Calculated properties

compound	space group	system	theory	calculated bandgap energy [eV]	experiment
Al2Ga3InSSe5	Cm, no. 8	-	HSE06+D3(BJ)	1.94	-
F6InTiTl(0 1 0) surface	Cm, no. 8	12.1 Å film	HISS	3.86	-
SiTaTi	P4/mbm, no. 127	-	r2SCAN+SOC	0.00	-
Ge2SiSn(0 1 0) surface	Pmc21, no. 26	7.1 Å film, hydrogen-capped	vdW-DF2	0.76	-
HfMn2	P63/mmc	(10-10) surface, 4.2 Å film	PBEsol	0.00	-
TaMoO4	I41md	(110) surface, 9.7 Å film	HSE06	0.41	-
Rh3Ta	P63/mmc, no. 194	-	TM	0.00	-
CsMgBr3	P63/mmc	-	HISS	5.90	-
BiCuO2	C2/m, no. 12	-	HSE06	1.74	-
MoRhZr6	I4/mmm, no. 139	-	r2SCAN+D3(BJ)-ATM	0.00	-
Ru12W(0 0 1) surface	Im-3, no. 204	3.6 Å film	HISS	0.00	-
Al	I4/mmm	-	PBEsol	0.00	Al (phase not stated): band gap = 0 eV (a metal, no gap)
BGa3P4	Amm2, no. 38	-	PBEsol+D3	0.70	-
RhAuIn4	P4/mmm	(101) surface, 14.8 Å film	HSEsol	0.00	-
CaMgYZn(1 1 0) surface	P4mm, no. 99	7.6 Å film	HSE06	0.00	-
At4Ba4Pb	C2/m, no. 12	-	r²SCAN	0.50	-